First-principles data

According to HSE06, Th$_3$O$_2$Te$_3$Cl$_2$ (space group P2$_1$/m, No. 11) has a calculated band gap of 1.21 eV. At the r2SCAN+rVV10 level, BeNa$_3$Cl$_5$ (space group Fm$\bar{3}$m, No. 225) shows a net moment of 0.00 μB/atom. At the DD-r2SCANH level, CoBC$_4$N$_4$ (space group C2/c, No. 15) shows an excess of the least direct gap over the band gap by DD-r2SCANH of 0.01 eV. According to r2SCAN+rVV10, ordered WTe$_{1.5}$S$_{0.5}$ (space group Pm, No. 6) has a density of 8.93 g/cm³, an energy above competing phases of 48 meV/atom and a cohesive energy of 4.83 eV/atom. At the r2SCAN+U level, Mn$_4$CaO$_8$ (space group Cm, No. 8) shows a net moment of 1.08 μB/atom. According to r²SCAN, Mn2Cr4TeSe7 (space group R3m) has a largest atomic moment of 4.27 μB, a magnetisation of 0.82 T and a lead of parallel spins over the best other order of 8 meV per magnetic atom. According to r2SCAN+rVV10, NiF$_3$ (space group R$\bar{3}$, No. 148) has an energy of formation of -1.99 eV/atom. At the HSEsol level, SnBiAgSe$_3$ (space group P3m1, No. 156) shows a calculated least direct gap of 0.57 eV, a density of 7.48 g/cm³ and an energy above competing phases of 25 meV/atom. At the r2SCAN+rVV10 level, Rh$_2$SbTe$_2$ (space group C2/m, No. 12) shows a volume of 21.9 Å³/atom. At the r²SCAN level, IrTl$_3$F$_6$ (space group P$\bar{3}$m1, No. 164) shows a density of 7.05 g/cm³, an energy above competing phases of 45 meV/atom and a cohesive energy of 3.67 eV/atom. At the r²SCAN level, Cr$_3$Cs$_4$Br$_2$Cl$_{10}$ (space group Cm, No. 8) shows a density of 3.62 g/cm³, an energy above competing phases of 31 meV/atom and a cohesive energy of 3.33 eV/atom. At the r2SCAN+rVV10 level, Bi$_2$Mg$_2$Ba (space group P$\bar{3}$m1, No. 164) shows a shear modulus of 25 GPa and a Young's modulus of 61 GPa. According to r²SCAN, CrTiAs$_2$ (space group P$\bar{3}$m1, No. 164) has a largest atomic moment of 2.89 μB, a magnetisation of 0.00 T, a size of the spin polarisation at Fermi level of 0.0 % and a lead of parallel spins over the best other order of -35 meV per magnetic atom. At the r²SCAN level, Au$_2$Pd$_3$Ni$_2$O$_8$ (space group P$\bar{1}$, No. 2) shows a volume of 13.8 Å³/atom. According to r²SCAN, ScKRb$_2$As$_2$O$_6$ (space group P$\bar{3}$m1, No. 164) has a net moment of 0.00 μB/atom. According to r²SCAN, Sn$_7$Ir$_5$ (space group I4mm, No. 107) has a net moment of 0.00 μB/atom.